PBEsol gives Ba2CaC3N6 (space group C2/m) a mean electronic relative permittivity of 3.422 and a long-wavelength refractive index (mean over directions) of 1.850.

r²SCAN+D3(BJ)-ATM gives Rb2SeCl4IBr (space group I4mm) (biaxially strained by +2.4% in the (110) plane, cell otherwise fixed) a mean electronic relative permittivity of 3.603 and a long-wavelength refractive index (mean over directions) of 1.898.

PBEsol predicts that Li2ThGeSe3S (space group Pm) has a mean electronic relative permittivity of 9.130 and a long-wavelength refractive index (mean over directions) of 3.022.

r2SCAN gives Cd4Al3GaAs4O4 (space group P1) (remark: doubtful) a mean electronic relative permittivity of 7.941 and a long-wavelength refractive index (mean over directions) of 2.818.

LDA gives ScZn2BiO6 (space group R3) a mean electronic relative permittivity of 5.682 and a long-wavelength refractive index (mean over directions) of 2.384.

r2SCAN predicts that LiAg3TiSe2S2 (space group Cmm2) has a mean electronic relative permittivity of 5.669 and a long-wavelength refractive index (mean over directions) of 2.381.

PBEsol gives CaSc2Se4 (space group I422) (lattice parameters set to CaAl2Se4 values) (remark: doubtful) a mean electronic relative permittivity of 8.409 and a long-wavelength refractive index (mean over directions) of 2.900.

PBEsol gives MgCd3Te4 (space group Amm2) (remark: doubtful) a mean electronic relative permittivity of 7.897 and a long-wavelength refractive index (mean over directions) of 2.810.